First-principles data

Within r²SCAN, Sb_Ge in AgPdSrGe2 (I-4m2, tetragonal) (site fraction 1/10) is found to have a density of states within about 0.4 eV of the Fermi level of 0.404 states/eV per atom. Neutral Va_C (site 3 of 6) in WHf2Si3C6 (P3m1, trigonal) (36-atom host supercell) was studied in GGA-PBEsol, where its density of states within about 0.4 eV of the Fermi level equals 0.288 states/eV per atom.